Calculated properties

* c-Si, S–vacancy pair (S$_{Si}$–V$_{Si}$), charge -1, spin 1/2, about Cs symmetry, nucleus: Si with 4 Si at 2.36 to 2.37 Å, 4.06 Å from the atom with the most spin, mean of 2 alike: DD-PBE0 on HSE06 geometries (remark: sensitive to the k-mesh) local spin population from Voronoi analysis 0.019 electrons